formula & symmetry & case & method & remark & result \\
\hline
GeMn$_{8}$ & I4/mmm & (001) in-plane biaxial strain of -1.6% & PET-OMat-S (machine-learned potential) & - & E$_{strain}$ 3.668 meV per atom; mean in-plane stress (negative in compression) -3.733 GPa \\
Ag$_{2}$AlZn$_{5}$ & Pbam & - & r2SCAN-L & doubtful: it includes the strain energy of another functional's geometry & formation energy from the elements 0.04 eV atom⁻¹ \\
CaO$_{6}$TeZr & P312 & - & PBEsol & - & total (electronic + ionic) dielectric constant 13.0 \\
CS$_{2}$Sc$_{4}$Se & Imma & Imma configuration, 62% heteroatomic pairs & r²SCAN & - & theoretical density 4.031 g/cc; average distance from each atom to its closest neighbor 2.461 Å; lattice parameter along the a axis 7.202 Å; unit-cell edge length b 10.38 Å; cell parameter along the c axis 7.385 Å \\
La$_{2}$Ni$_{3}$Pt & R$\bar{3}$m & - & PBEsol & without LO-TO splitting & top zone-centre optical mode 229 1/cm \\
MoS$_{2}$Se$_{2}$Ti & P3m1 & +3% strain along the [11$\bar{2}$0] axis, no transverse cell relaxation & GFN1-xTB (tight binding) & doubtful: it relaxed to a cell whose proportions differ from the given one's by over 8% & calculated electronic band gap 0.05 eV \\
AtO$_{4}$Y$_{3}$ & P4/mmm & - & HSE06 & - & formation energy from the elements -3.38 eV atom⁻¹ \\
U$_2$N$_2$Te & I4/mmm & +3.6% [100]/[001] shear strain & HSE06 & - & magnetic moment per atom 0.80 μB per atom \\